First-principles data

## SnMg4SiO8 (space group F-43m)
PBEsol results
average high-frequency dielectric constant: 3.394

## RbKH2 (space group P4/mmm)
PBEsol results
average high-frequency dielectric constant: 2.907
orientationally averaged refractive index in the long-wavelength limit: 1.705
extraordinary minus ordinary refractive index: -0.003

## KI (space group Fm-3m)
PBEsol results
average high-frequency dielectric constant: 2.949
orientationally averaged refractive index in the long-wavelength limit: 1.717
extraordinary minus ordinary refractive index: 0.000
lab value: electronic permittivity 2.7 (cubic), refractive index 1.6313 (cubic, at 1770 nm)

## Sc5GaN6 (space group P-62m)
PBEsol results
remark: doubtful
average high-frequency dielectric constant: 7.651
orientationally averaged refractive index in the long-wavelength limit: 2.766

## Sn2Tl3CsCl12 (space group P-4m2)
PBEsol results
average high-frequency dielectric constant: 3.739
orientationally averaged refractive index in the long-wavelength limit: 1.934

## Sn2SiGeO8 (space group Immm)
PBEsol results
average high-frequency dielectric constant: 4.342
orientationally averaged refractive index in the long-wavelength limit: 2.084

## B2SbP (space group P-4m2)
PBEsol results
remark: doubtful
average high-frequency dielectric constant: 11.08
orientationally averaged refractive index in the long-wavelength limit: 3.329

## hafnium titanate (HfTiO4) (space group P21/m)
PBEsol results
average high-frequency dielectric constant: 5.902
orientationally averaged refractive index in the long-wavelength limit: 2.429
lab value: HfTiO4 (orthorhombic, Pbcn): refractive index 2.08 (film, at 550 nm, as deposited, XPS Hf:Ti 0.48:0.52)

## AlInN2 (space group P3m1)
LDA results
remark: doubtful
average high-frequency dielectric constant: 6.103
orientationally averaged refractive index in the long-wavelength limit: 2.470

## CsTlSnF6 (space group P3m1)
LDA results
average high-frequency dielectric constant: 2.316
orientationally averaged refractive index in the long-wavelength limit: 1.522
extraordinary minus ordinary refractive index: -0.070

## TiHfLi2K2N4 (space group I-42m)
PBEsol results
average high-frequency dielectric constant: 5.392
orientationally averaged refractive index in the long-wavelength limit: 2.322
extraordinary minus ordinary refractive index: -0.679

## RuAsP (space group Pmn21)
PBEsol results
remark: doubtful
average high-frequency dielectric constant: 21.30
orientationally averaged refractive index in the long-wavelength limit: 4.616